A (100)-oriented surface of Ta₃TiC₄ (#139) (4.4 Å thin film) was studied in PBEsol, where its work function equals 3.4 eV.

Within r2SCAN, the (010) surface of CaMg2Rh (Pnma) (3.9 Å film) is found to have a work function of 3.2 eV.

A (001)-oriented surface of Pd₅Ag₂ (#15) (10.7 Å thin film) was studied in HISS, where its work function equals 4.7 eV.

A (100)-oriented surface of CaPtGeSi₂ (#107) (10.7 Å thin film) was studied in HSE06, where its work function equals 4.1 eV.

A (110)-oriented surface of Ni₅CuAl₄ (#123) (4.1 Å thin film) was studied in r2SCAN, where its work function equals 4.8 eV.

A (100)-oriented surface of tetragonal zirconium trialuminide (10.0 Å thin film) was studied in PBEsol, where its work function equals 4.3 eV. Experiment gives ZrAl3 (phase not stated) a work function of 3.31 eV (1400 K, approximate).

A (100)-oriented surface of SrPt₂CuGa (#119) (4.2 Å thin film) was studied in r2SCAN+SOC, where its work function equals 3.8 eV.

A thin (100)-oriented layer of NbMo₂Al₈ (~14 Å thick, indexed on the ordered crystal's axes, outermost Al replaced by Co) was studied in HISS (remark: doubtful), where its work function equals 4.6 eV.

A (010)-oriented surface of Y₂CoSi₂ (#12) (6.1 Å thin film) was studied in HSE12 (remark: doubtful), where its work function equals 3.6 eV.

Within PBEsol, a (112̄0)-oriented surface of V₃WAl₂C₂ (#156) (7.3 Å thin film) is found to have a work function of 4.0 eV.

A sheet of TaSn3SSe7 (Pm) (2 layers) was studied in BEEF-vdW, where its work function equals 5.6 eV.

Within HSE06, a thin (001)-oriented layer of MgZr (~10 Å slab cut parallel to {100} of the cubic parent structure, with Zn occupying the outermost Mg sites) is found to have a work function of 3.7 eV.